{"compound": "A15 Zr3Au", "system": "neutral interstitial C (C_{i}), 32-atom host supercell, Zr-rich regime", "method": "r²SCAN", "formation enthalpy [eV]": 1.15}
{"compound": "AgCu3O2", "space_group": "R-3m", "system": "neutral interstitial H (H_{i}), 24 atoms per supercell, pure elements as reference", "method": "revPBE+D3(BJ)", "remark": "doubtful: it includes the strain energy of another functional's geometry", "formation enthalpy [eV]": 0.85}
{"compound": "rock-salt europium monoxide", "system": "neutral interstitial H (H_{i}), 32-atom host supercell, O-rich regime", "method": "GGA-PBEsol", "formation enthalpy [eV]": 0.25}
{"compound": "LiCu3O2", "space_group": "R-3m", "system": "neutral vacant Li site (Va_{Li}), 24 atoms per supercell, pure elements as reference", "method": "LDA", "remark": "doubtful: it includes the strain energy of another functional's geometry", "formation enthalpy [eV]": 2.92}
{"compound": "ordered Ga0.125Al0.875N", "space_group": "Pmm2", "system": "neutral interstitial H (H_{i}), 32 atoms per supercell, pure elements as reference", "method": "GGA-PBE", "remark": "doubtful: it includes the strain energy of another functional's geometry", "formation enthalpy [eV]": 3.16}
{"compound": "Hf2Ge", "space_group": "I4/mcm", "system": "neutral Hf vacancy, 24-atom cell, Hf-rich", "method": "r²SCAN", "remark": "doubtful: it includes the strain energy of another functional's geometry", "formation enthalpy [eV]": 4.29}
{"compound": "IrCo2", "space_group": "Immm", "system": "neutral vacant Co site (Va_{Co}), (010) biaxial strain ε = +4.5%, 24-atom cell, Co-rich limit", "method": "PET-OMat-S (machine-learned potential)", "formation enthalpy [eV]": 1.54}
{"compound": "ordered Ge0.875Si0.125", "space_group": "Amm2", "system": "neutral vacant Ge site (Va_{Ge}) (site 1 of 5), 32-atom host supercell, Si-rich regime", "method": "GGA-PBE", "remark": "doubtful", "formation enthalpy [eV]": 2.81}
{"compound": "ordered Sc0.5Ga0.5N", "space_group": "P3m1", "system": "neutral vacant Sc site (Va_{Sc}), 36 atoms per supercell, pure elements as reference", "method": "SevenNet-0 (machine-learned potential)", "formation enthalpy [eV]": 8.64}
{"compound": "Na2AgBi3S6", "space_group": "P-1", "system": "neutral Bi vacancy (site 1 of 2), 24-atom cell, from the pure elements", "method": "PBE+D3(BJ)", "remark": "doubtful: it includes the strain energy of another functional's geometry", "formation enthalpy [eV]": 3.40}
{"compound": "HfTi2Si3C6", "space_group": "P31m", "system": "neutral Hf antisite on the Ti site (Hf_{Ti}), 36 atoms per supercell, pure elements as reference", "method": "r²SCAN", "formation enthalpy [eV]": 0.36}
{"compound": "Sn2S2SeTe", "space_group": "P3m1", "system": "neutral vacant Sn site (Va_{Sn}) (next to 3 S and 3 Se), 24 atoms per supercell, pure elements as reference", "method": "PBE+D3", "formation enthalpy [eV]": 2.81}
{"compound": "γ-aluminum hydride", "system": "neutral vacant H site (Va_{H}) (site 2 of 4), 48-atom host supercell, Al-rich regime", "method": "PBE+D3(BJ)", "formation enthalpy [eV]": 1.38}
{"compound": "K2CaC2O6", "space_group": "C2/m", "system": "neutral vacant K site (Va_{K}), 33 atoms per supercell, pure elements as reference", "method": "r²SCAN", "formation enthalpy [eV]": 4.48}
{"compound": "Co3NiSi8", "space_group": "C2/m", "system": "neutral vacant Co site (Va_{Co}) (site 2 of 2), 36 atoms per supercell, pure elements as reference", "method": "LDA", "remark": "doubtful: it includes the strain energy of another functional's geometry", "formation enthalpy [eV]": 2.87}
{"compound": "B2NP", "space_group": "P3m1", "system": "neutral vacant P site (Va_{P}), 36 atoms per supercell, pure elements as reference", "method": "GGA-PBEsol", "formation enthalpy [eV]": 2.44}